Computed values

With r2SCAN, we obtain for the (0 2 1) face of Sr$_{3}$In$_{2}$Ge (strontium indium germanide) in Cmcm, orthorhombic (top layer In, then Sr and In) a surface energy σ of 0.6 J/m^2. Calculations on the (1 0 0) face of GdP$_{5}$ (gadolinium phosphide) in P2$_{1}$/m, monoclinic (top layer half a layer of Gd, then 3 P, 2 P, 2 P, 3 P, 2 Gd and 3 P) with r2SCAN yield a surface energy σ of 0.7 J/m^2.